DFT results

ThIrSi3 in I4mm, no. 107, 193Ir Mössbauer spectroscopy / r2SCAN meta-GGA / iridium isomer shift referenced to metallic iridium: 0.56 mm/s
MnIrP in Pnma, no. 62, 193Ir Mössbauer spectroscopy / r2SCAN meta-GGA / iridium isomer shift referenced to metallic iridium: -0.45 mm/s
Zr12IrIn3 in P4/mmm, no. 123, 193Ir Mössbauer spectroscopy / r2SCAN meta-GGA / iridium isomer shift referenced to metallic iridium: 1.47 mm/s
Fe2IrPt9 in P4/mmm, no. 123, 193Ir Mössbauer spectroscopy / r2SCAN meta-GGA / iridium isomer shift referenced to metallic iridium: -0.74 mm/s